Within DFT-HSE06, In on Si's site next to Sn on Si's site in diamond cubic Si (Fd-3m) (charge 0, spin 1/2, about C3v symmetry, nucleus: Si with 4 Si at 2.35 to 2.36 Å, 3.76 Å from the atom with the most spin, mean of 3 alike) (remark: the isotropic part lacks core polarization) is found to have an isotropic hyperfine interaction with the ²⁹Si nucleus of -10.8 MHz and an anisotropic ²⁹Si hyperfine constant b (A∥ = a + 2b) of -4.32 MHz.